First-principles data

TiNb3S6 [P63/mcm]
functional: r²SCAN+rVV10
G: 74 GPa
E: 179 GPa

PbHf2O6 [P321]
functional: r²SCAN
calculated E_gap: 2.8 eV

U3V2O11(SeO4)3 [C2]
functional: r²SCAN+D4
mean atomic volume: 15 Å³/atom

BaCdTe4Ti [Ama2]
functional: r²SCAN+rVV10
bulk elastic modulus: 25 GPa

(11-21)-oriented AsBaPt surface [P-6m2]
functional: r²SCAN
surface energy σ: 0.8 J/m2

NbNi6Al [P63/mmc], (10-11) surface, no spin
functional: r²SCAN
surface energy σ: 2.6 J/m2

AsBiO5Si [R3]
functional: r²SCAN
ρ: 3.65 g/cm^3
energy relative to competing phases: 171 meV atom⁻¹
atomization energy per atom: 4.80 eV per atom

BiMg2PtRh2 [P4/nmm]
functional: r²SCAN
ΔHf: -0.4 eV per atom

Al2In6N10SnZn [P1], compare: mixture
functional: RPBE against the same mixture relaxed again
ΔE_RPBE vs. competing-phase mixture: 27 meV atom⁻¹

CH3NH3InGe2Cl6 [P1]
functional: r²SCAN+rVV10
mean atomic volume: 19 Å³/atom

BaB4N5H [Pnma]
functional: GGA-PBEsol
weighted surface energy of the Wulff shape: 0.61 J/m2
Wulff area ratio A_{hkl}/A_total for the dominant form: 57 %
flatness of the equilibrium crystal shape: 1.41
equilibrium crystal shape (ECS) elongation: 3.56
sphericity of the equilibrium crystal shape: 0.69
formation energy at a particle size of 5 nm: -1.069 eV per atom

(105)-oriented Ca2SnSrTe4 surface [I4/mmm]
functional: r²SCAN
surface energy σ: 0.4 J/m2

CN3Ta4 [P63/mmc], compare: mixture
functional: GGA-PBEsol
PBEsol equilibrium volume: 10.69 Å³/atom
PBEsol formation energy: -1.146 eV per atom

Mo3Nb2Te10 [C2/m]
functional: HSE06
calculated E_gap: 0.0 eV

MoO6Sr3 [R-3]
functional: r²SCAN+U
ΔHf: -2.8 eV per atom

NiPb [P4/nmm], (001) surface
functional: r²SCAN
remark: on the first side of (001), nearest to Ni and Pb
ΔE‡_diss from H2(g) (r²SCAN): 1.68 eV
r2SCAN transition-state energy for H2 dissociation: 1.68 eV

(10-10)-oriented AgCdF6Y surface [P-6]
functional: r²SCAN
remark: may be polar
surface energy σ: 0.7 J/m2

Au8Ge5P11 [P1]
functional: r²SCAN
bulk elastic modulus: 90 GPa

Cs2F3O8Rb3Sr2Ta2 [C2]
functional: r²SCAN
optical dielectric constant calculated with r2SCAN: 2.39

NO4Ti4 [I4/m]
functional: r²SCAN
magnetic moment: 0.0 Bohr magnetons per atom

O5TaU [Pbcm]
functional: r²SCAN+U
mean atomic volume: 14 Å³/atom

Al2O5Si [C2/c]
functional: r²SCAN
bulk elastic modulus: 262 GPa
expt.: Al2O5Si (sillimanite, Pnma): bulk modulus = 171.37 GPa (single crystal, 298 K, adiabatic, Hill average from single-crystal elastic constants, Brillouin scattering)

O7OsY3 [Cmcm]
functional: r²SCAN
ρ: 6.61 g/cm^3
energy relative to competing phases: -22 meV atom⁻¹
atomization energy per atom: 6.72 eV per atom

CsLa2AgTe4 [Cmcm]
functional: r²SCAN+rVV10
magnetic moment: 0.0 Bohr magnetons per atom

LiCdAlTe3 [C222]
functional: HSE06
calculated Eg^dir: 2.39 eV
calculated E_gap with SO coupling: 2.13 eV

(01-12)-oriented rhombohedral BiFeO3 surface
functional: r²SCAN
surface energy σ: 0.7 J/m2

Ni5CuB6 [Amm2], (011) surface, no spin
functional: r²SCAN
surface energy σ: 1.5 J/m2

(101)-oriented GeS2 surface [Fdd2]
functional: r²SCAN
surface energy σ: 0.2 J/m2

rutile-type O2Os
functional: r²SCAN
bulk elastic modulus: 311 GPa

Ba4Nb6O13 [I4/mmm]
functional: r²SCAN
mean atomic volume: 14 Å³/atom

ClF6LaTi [Pnma]
functional: r²SCAN
calculated E_gap: 3.3 eV

(010)-oriented Cd2Cl6Ru surface [Pnnm]
functional: r²SCAN+rVV10
surface energy σ: 0.5 J/m2